First-principles data

r2SCAN+rVV10 run on tetragonal ZrDySb in I4/mmm finished: bulk modulus = 84 GPa
r2SCAN+U run on orthorhombic GaPdCuO4 in Imma finished: energy above hull = 54 meV/atom, density = 6.64 g/cm³
r2SCAN+U shifted to the HSE06 gap run on Magnéli phase V9O17 finished: computed onset above band gap = 0.19 eV, onset of direct absorption at 10 per μm = 1.28 eV, direct absorption at 589 nm = 26 per μm, efficiency of an ideal solar cell 0.5 μm thick by direct absorption = 24.6 %
DFT (r2SCAN) run on monoclinic LaBa3O4 in C2/m finished: resistivity times mean free path along worst axis = 28.6 ×10⁻¹⁶ Ω m²